Simulation summary

| Formula | Space group | Theory | Result | experiment |
|---|---|---|---|---|
| BaDy2CuO5 | Pnma | r2SCAN and PBEsol+U | ε∞ 5.22; ε_ion 13.1; refractive index 2.28; optical birefringence 0.168; R (below Eg) 0.153; high-frequency polarizability α∞ 17.1 Å³ per formula unit | - |
| ZnNiPt2O6 | Cmmm | r2SCAN+U | ε∞ 8.15; ε_ion 4.25; refractive index 2.86; optical birefringence 0.143; R (below Eg) 0.232; high-frequency polarizability α∞ 17.8 Å³ per formula unit | - |
| ZnV2O2F8 | P-1, No. 2 | r2SCAN and r2SCAN+rVV10 | ε∞ 2.54; ε_ion 3.19; refractive index 1.59; optical birefringence 0.034; R (below Eg) 0.052; high-frequency polarizability α∞ 14.1 Å³ per formula unit | - |
| Sm3Sb5O12 | I-43m, No. 217 | r²SCAN | ε∞ 4.58; ε_ion 14.3; refractive index 2.14; optical birefringence 0.000; R (below Eg) 0.132; high-frequency polarizability α∞ 42.5 Å³ per formula unit | - |
| half-Heusler NbRhSn | - | HSE06 | ε∞ 19.7; refractive index 4.44; optical birefringence 0.000; R (below Eg) 0.400; high-frequency polarizability α∞ 12.1 Å³ per formula unit | - |
| ZnInVF6 | C2 | r2SCAN+U and HSE06 | ε∞ 2.55; ε_ion 11.7; refractive index 1.60; optical birefringence 0.017; R (below Eg) 0.053; high-frequency polarizability α∞ 11.9 Å³ per formula unit | - |
| BaSrBiSbO6 | P-1, No. 2 | HSE06 | ε∞ 4.53; refractive index 2.13; optical birefringence 0.026; R (below Eg) 0.130; high-frequency polarizability α∞ 19.7 Å³ per formula unit | - |
| Ba2SrTeO6 | Fm-3m, No. 225 | HSE06 | ε∞ 3.50; refractive index 1.87; optical birefringence 0.000; R (below Eg) 0.092; high-frequency polarizability α∞ 17.3 Å³ per formula unit | - |
| Sr2MgRhO6 | I4/m, No. 87 | HSE06 | ε∞ 6.69; refractive index 2.59; optical birefringence 0.048; R (below Eg) 0.196; high-frequency polarizability α∞ 19.0 Å³ per formula unit | - |
| Rb3H6TeO6Cl3 | R-3c, No. 167 | HSE06 | ε∞ 2.37; refractive index 1.54; optical birefringence 0.013; R (below Eg) 0.045; high-frequency polarizability α∞ 24.3 Å³ per formula unit | - |
| ScAs3O9 | Cc, No. 9 | r²SCAN | ε∞ 3.01; ε_ion 4.61; refractive index 1.74; optical birefringence 0.030; R (below Eg) 0.072; high-frequency polarizability α∞ 18.4 Å³ per formula unit | - |
| CaMgSnO4 | Imma | r²SCAN | ε∞ 3.34; ε_ion 5.57; refractive index 1.83; optical birefringence 0.103; R (below Eg) 0.086; high-frequency polarizability α∞ 9.58 Å³ per formula unit | - |
| KCu2NbS4 | Ama2 | HSE06 | ε∞ 4.65; refractive index 2.16; optical birefringence 0.242; R (below Eg) 0.134; high-frequency polarizability α∞ 24.7 Å³ per formula unit | - |
| Na2Ge2S5 | Cmcm, No. 63 | HSE06 | ε∞ 3.98; refractive index 1.99; optical birefringence 0.022; R (below Eg) 0.110; high-frequency polarizability α∞ 26.2 Å³ per formula unit | - |
| TiFeRuSi | F-43m | HSE06 | ε∞ 18.8; refractive index 4.34; optical birefringence 0.000; R (below Eg) 0.391; high-frequency polarizability α∞ 10.1 Å³ per formula unit | - |
| Na6Be8O11 | P-1 | r²SCAN | ε∞ 2.49; ε_ion 7.17; refractive index 1.58; optical birefringence 0.043; R (below Eg) 0.050; high-frequency polarizability α∞ 20.4 Å³ per formula unit | - |
| RbGaH2AsO4F3 | C2/c, No. 15 | r²SCAN | ε∞ 2.31; ε_ion 4.02; refractive index 1.52; optical birefringence 0.055; R (below Eg) 0.043; high-frequency polarizability α∞ 11.6 Å³ per formula unit | - |
| Ge3As2P | C2/m, No. 12 | r2SCAN and r2SCAN+rVV10 | ε∞ 12.3; ε_ion 0.86; refractive index 3.51; optical birefringence 0.220; R (below Eg) 0.309; high-frequency polarizability α∞ 25.8 Å³ per formula unit | - |
| SrYAgSe2S | Cmcm, No. 63 | HSE06 | ε∞ 6.15; refractive index 2.48; optical birefringence 0.101; R (below Eg) 0.181; high-frequency polarizability α∞ 22.3 Å³ per formula unit | - |
| KAuSe | Cmcm | r2SCAN and r2SCAN+rVV10 | ε∞ 4.86; ε_ion 3.09; refractive index 2.20; optical birefringence 0.524; R (below Eg) 0.141; high-frequency polarizability α∞ 11.5 Å³ per formula unit | - |
| trigonal LiNbO3 | - | r²SCAN | ε∞ 4.90; ε_ion 29.5; refractive index 2.21; optical birefringence 0.057; R (below Eg) 0.143; high-frequency polarizability α∞ 7.14 Å³ per formula unit | electronic permittivity 4.5 (single crystal, at 1060 nm, square of refractive index at 1.06 um), refractive index 2.21 (at 1550 nm), size of the birefringence 0.086 (single crystal, at 633 nm) |
| MnCr(PO4)2 | P21/m | HSE06 | ε∞ 3.53; refractive index 1.88; optical birefringence 0.147; R (below Eg) 0.093; high-frequency polarizability α∞ 14.4 Å³ per formula unit | - |
| SrI2 | Pnma, No. 62 | r2SCAN and r2SCAN+rVV10 | ε∞ 3.59; ε_ion 2.89; refractive index 1.89; optical birefringence 0.032; R (below Eg) 0.096; high-frequency polarizability α∞ 14.0 Å³ per formula unit | SrI2 (Pbca): refractive index 2.05 (at 435 nm, Eu-doped scintillator, at emission maximum) |
| chalcopyrite AgAlS2 | I-42d, No. 122 | HSE06 | ε∞ 5.03; refractive index 2.24; optical birefringence 0.068; R (below Eg) 0.147; high-frequency polarizability α∞ 11.6 Å³ per formula unit | refractive index 2.3 (chalcopyrite) |